Simulation summary

We ran r2SCAN on Mg2Zr2PdPt3 intermetallic (space group Imm2) and found that its mean distance from Pt to its 11 nearest neighbours is 2.834 Å.

When CoPt2Al4 intermetallic (space group P2/m) is calculated with r2SCAN, the mean distance from Pt to its 11 nearest neighbours is 2.688 Å and the mean distance from Co to its 11 nearest neighbours is 2.602 Å.